Sr2Cu3AuSb4 (P-4m2, #115)
functional: r2SCAN meta-GGA
Au-site V_zz: -4.45 ×10²¹ V/m²
η of the EFG at Au: 0.00

Hf2MnAu (P4/mmm, #123)
functional: r2SCAN meta-GGA
Hf-site V_zz: 2.62 ×10²¹ V/m²
magnitude of C_Q(Hf): 214 MHz
max. NQR freq. (Hf): 45.8 MHz